Calculated properties

| Compound | Space group | System | Functional | Remark | Result | experimental value |
|---|---|---|---|---|---|---|
| Co$_4$Al$_3$Fe | Im$\bar{3}$m | - | DFT (LDA) | doubtful: the average over energy may be far from the value at the Fermi level itself, and can even change the other way | density of states within about 0.4 eV of the Fermi level 0.606 states/eV per atom; spin polarisation near the Fermi level 0.22 % | - |
| CdI2-type hafnium disulphide | - | two-dimensional crystal, number of layers: 3 | DFT (LDA) | - | ionization energy 6.36 eV | - |
| MgCdZnHgTe$_4$ | Aem2 | - | r²SCANh | - | calculated band gap 1.63 eV | - |
| Ga$_2$PSb | I$\bar{4}$2d | - | DFT-PBEsol | - | shear modulus (Hill average) 40.79 GPa; Young's modulus (Hill average) 101.5 GPa; elastic constant C11 105.1 GPa; elastic constant C12 46.13 GPa; elastic constant C13 47.46 GPa; elastic constant C33 102.6 GPa | - |
| NbS2Te2W | - | two-dimensional (2D) nanosheet | DFT-PBE | doubtful | density of states within about 0.4 eV of the Fermi level 0.515 states/eV per atom | - |
| CrCo3O8 | R-3m | - | PBE+D3(BJ) | - | net magnetic moment 0.26 μB/atom | - |
| (10$\bar{1}$0) gallium(III) nitride surface | - | slab thickness = 13.9 Å | DFT (r2SCAN) | - | ionization energy 5.95 eV | GaN (P63mc): ionisation energy = 7.5 eV (p-type; sum of electron affinity and band gap) |
| B6P | R-3m | (10-11) surface, 9.5 Å film | PET-MAD-S 1.6+D3(BJ) (machine-learned potential) | - | surface energy 3.59 J/m2 | - |